{"compound": "LuGa", "space_group": "Cmcm", "method": "DFT (r2SCAN)", "volume [Å³ per atom]": 22.0}